DFT results

Q: What does HSE give for triclinic CaGd4O7 (space group P-1)?
A: The volume is 15 Å³ per atom.

Task: estimate the r2SCAN+U result for hexagonal Tl3MnO4 (space group P6_3).
Answer: largest atomic moment 1.56 μB, magnetisation 0.14 T and lead of parallel spins over the best other order 1 meV per magnetic atom

Q: What does r2SCAN+rVV10 give for rhombohedral ZrNI (zirconium nitride iodide) (space group R-3m)?
A: The density is 6.08 g/cm³, the energy above competing phases is 16 meV/atom and the cohesive energy is 5.70 eV/atom.
In the lab, ZrNI (FeOCl type, Pmmn) shows a density of 5.31 g/cm³ (X-ray density, X-ray powder diffraction).

Q: What does r2SCAN, against HSE06's band edges give for In substituting for Ti (InTi) in hexagonal Zn2Ti3O8 (space group P6_3mc)?
A: The defect's acceptor level, above the valence-band top is 0.79 eV and the defect's deepest level, from the nearer band edge is 0.79 eV.